Within PBEsol, ordered Pd3Zn0.5Hg0.5 (P-6m2) (remark: doubtful: it includes the strain energy of another functional's geometry) is found to have a mixing energy relative to Pd3Zn and Pd3Hg in the P63/mmc structure of 19.25 meV atom⁻¹.